MgRh4Se8 in F-43m
functional: r2SCAN
density of states within about 0.4 eV of the Fermi level: 0.630 states/eV per atom

Ti2Ir2Co2ZnGa in P-4m2, substitutional Mn impurity at the Ti site (Mn_Ti) (site 2 of 2), 1 in 8
functional: r2SCAN
lattice constant a: 4.225 Å
lattice constant c: 5.965 Å
mean distance from the doped site to its 8 nearest neighbours: 2.566 Å
change in volume per atom: -0.579 %

Hf5SnSb2 in I4/mcm, (101) surface plane, 12.5 Å film
functional: r²SCAN+SOC
density of states within about 0.2 eV of the Fermi level: 0.719 states/eV per atom

Pt2NiPdGe2 in P-4m2
functional: PBEsol
volume: 14.3 Å³ per atom

V2CrMn in P4/mmm, substitutional Zn impurity at the Mn site (Zn_Mn), 1 in 8
functional: HSE06
density of states within about 0.4 eV of the Fermi level: 0.515 states/eV per atom

Y2CoMnO6 in P21/c, (010) surface, 5.6 Å film
functional: HSE12s
largest spin moment on one atom: 3.416 μB

In2Te3 in P1, substitutional Sn impurity at the In site (Sn_In) (4-fold site), 1 in 14
functional: LDA
remark: doubtful: it includes the strain energy of another functional's geometry
substitution energy: 0.21 eV

LaRhNiSnAs in P4/nmm, neutral missing As atom (V_As), 30-atom cell
functional: r2SCAN
density of states within about 0.4 eV of the Fermi level: 0.638 states/eV per atom